First-principles data

Zn4SSe2Te (space group Pmm2) was studied in PBEsol, where its isotropic shear modulus μ (Hill approximation) equals 28.71 GPa, its Hill Young's modulus EH equals 74.81 GPa, its ν (Hill average) equals 0.303, its longitudinal sound speed in the polycrystalline material equals 4.392 km s⁻¹ and its polycrystalline transverse sound velocity equals 2.335 km s⁻¹.
Within PET-MAD-S 1.6 (machine-learned potential), Zn2Cd3SeTe4 (space group Cm) is found to have an isotropic shear modulus μ (Hill approximation) of 17.14 GPa, a Hill Young's modulus EH of 45.37 GPa, a ν (Hill average) of 0.324, a longitudinal sound speed in the polycrystalline material of 3.412 km s⁻¹, a polycrystalline transverse sound velocity of 1.742 km s⁻¹ and a Debye temperature from elastic constants of 184.8 K.
Within SevenNet-l3i5+D3(BJ) (machine-learned potential), TiSn3S8 (space group P3m1) is found to have an isotropic shear modulus μ (Hill approximation) of 20.54 GPa, a Hill Young's modulus EH of 52.44 GPa, a second-order elastic constant C11 of 123.5 GPa, a second-order elastic constant C12 of 40.60 GPa, a second-order elastic constant C13 of 13.54 GPa and a second-order elastic constant C33 of 38.10 GPa.
Within PET-OMat-S (machine-learned potential), MgAu5Sn (space group P4/mmm) is found to have an isotropic shear modulus μ (Hill approximation) of 15.08 GPa, a Hill Young's modulus EH of 42.83 GPa, a second-order elastic constant C11 of 103.7 GPa, a second-order elastic constant C12 of 82.83 GPa, a second-order elastic constant C13 of 80.88 GPa and a second-order elastic constant C33 of 105.8 GPa.
Within PET-OMAD-S (machine-learned potential), Al5Sb4As (space group R-3m) is found to have an isotropic shear modulus μ (Hill approximation) of 27.43 GPa, a Hill Young's modulus EH of 72.25 GPa, a second-order elastic constant C11 of 101.3 GPa, a second-order elastic constant C12 of 40.23 GPa, a second-order elastic constant C13 of 53.45 GPa and a second-order elastic constant C33 of 95.09 GPa.
Fe4Ir2GaSn (space group P-4m2) was studied in PET-OMat-S (machine-learned potential), where its isotropic shear modulus μ (Hill approximation) equals 54.99 GPa, its Hill Young's modulus EH equals 149.5 GPa, its second-order elastic constant C11 equals 281.1 GPa, its second-order elastic constant C12 equals 83.76 GPa, its second-order elastic constant C13 equals 165.4 GPa and its second-order elastic constant C33 equals 207.2 GPa.
Within SevenNet-0 (machine-learned potential), Mn5Rh (space group Amm2) is found to have an isotropic shear modulus μ (Hill approximation) of 58.08 GPa, a Hill Young's modulus EH of 164.5 GPa, a ν (Hill average) of 0.416, a longitudinal sound speed in the polycrystalline material of 6.676 km s⁻¹, a polycrystalline transverse sound velocity of 2.534 km s⁻¹ and a Debye temperature from elastic constants of 378.6 K.
MnRhCoGe (space group F-43m) was studied in MACE-MPA-0 (machine-learned potential), where its isotropic shear modulus μ (Hill approximation) equals 53.15 GPa, its Hill Young's modulus EH equals 146.7 GPa, its second-order elastic constant C11 equals 235.4 GPa, its second-order elastic constant C12 equals 188.9 GPa, its second-order elastic constant C44 equals 91.61 GPa and its ν (Hill average) equals 0.380.
Ta4SnC2S (space group P-6m2) was studied in PET-MAD-S 1.6 (machine-learned potential), where its isotropic shear modulus μ (Hill approximation) equals 74.24 GPa, its Hill Young's modulus EH equals 194.6 GPa, its second-order elastic constant C11 equals 253.7 GPa, its second-order elastic constant C12 equals 94.90 GPa, its second-order elastic constant C13 equals 148.5 GPa and its second-order elastic constant C33 equals 266.2 GPa.
In4Al2Sb3As3 (space group P-4m2) (on the lattice of In4Ga2Sb3As3) was studied in PBEsol, where its isotropic shear modulus μ (Hill approximation) equals 25.25 GPa, its Hill Young's modulus EH equals 65.37 GPa, its second-order elastic constant C11 equals 91.21 GPa, its second-order elastic constant C12 equals 26.82 GPa, its second-order elastic constant C13 equals 41.25 GPa and its second-order elastic constant C33 equals 75.47 GPa.
Within rVV10, C6H12P2O8 (space group P-1) is found to have an isotropic shear modulus μ (Hill approximation) of 6.96 GPa, a Hill Young's modulus EH of 17.97 GPa and a ν (Hill average) of 0.292.
CaSiF6 (space group R-3) was studied in PET-MAD-S 1.6 (machine-learned potential), where its isotropic shear modulus μ (Hill approximation) equals 19.74 GPa, its Hill Young's modulus EH equals 39.90 GPa, its second-order elastic constant C11 equals 38.11 GPa, its second-order elastic constant C12 equals -16.17 GPa, its second-order elastic constant C13 equals 12.80 GPa and its second-order elastic constant C33 equals 51.47 GPa.
Within SevenNet-0 (machine-learned potential), MgSnSi2O7 (space group C2) is found to have an isotropic shear modulus μ (Hill approximation) of 63.64 GPa, a Hill Young's modulus EH of 166.2 GPa, a ν (Hill average) of 0.306, a longitudinal sound speed in the polycrystalline material of 7.507 km s⁻¹, a polycrystalline transverse sound velocity of 3.972 km s⁻¹ and a Debye temperature from elastic constants of 583.2 K.
Within PET-OMat-S+D3(BJ) (machine-learned potential), ordered HgS0.2Te0.8 (space group Imm2) is found to have an isotropic shear modulus μ (Hill approximation) of 12.39 GPa, a Hill Young's modulus EH of 33.70 GPa, a ν (Hill average) of 0.360, a longitudinal sound speed in the polycrystalline material of 2.706 km s⁻¹, a polycrystalline transverse sound velocity of 1.264 km s⁻¹ and a Debye temperature from elastic constants of 131.9 K.
As2SSe2 (space group C2/m) was studied in PET-OMAD-S+D3(BJ) (machine-learned potential), where its isotropic shear modulus μ (Hill approximation) equals 28.32 GPa, its Hill Young's modulus EH equals 70.64 GPa and its ν (Hill average) equals 0.247.
SrMgPd2Cd (space group I-4m2) was studied in PET-MAD-S 1.6 (machine-learned potential), where its isotropic shear modulus μ (Hill approximation) equals 21.54 GPa, its Hill Young's modulus EH equals 58.23 GPa, its second-order elastic constant C11 equals 81.72 GPa, its second-order elastic constant C12 equals 47.67 GPa, its second-order elastic constant C13 equals 57.17 GPa and its second-order elastic constant C33 equals 114.1 GPa.